Calculated properties

Crystal  Symmetry  System  experiment  Method  Result
chalcopyrite CdGeP2  -  -0.5% uniaxial strain parallel to [001]  unstrained CdGeP2 (chalcopyrite, I-42d): a = 5.741, c = 10.775 Å (298 K), density = 4.48 g/cm³  HSE  lattice parameter a 5.772 angstrom; c-axis lattice parameter 10.79 angstrom; calculated density 4.566 g/cm^3; mean NN distance 2.393 angstrom; minimum first-shell coordination distance d_min of Cd 2.567 angstrom; distance from Cd to its farthest first-shell neighbor 2.567 angstrom
Pd2Au3NiCr2  Fmmm, No. 69  -  -  r²SCAN  DOS near EF (about ±0.4 eV) 0.762 states/eV per atom; degree of spin polarisation around EF 77.83 %; G_VRH 56.28 GPa; E_Hill 150.4 GPa; highest Γ-point phonon frequency of the simulation cell 225.5 cm-1; largest local spin magnetic moment μ_spin 3.736 μ_B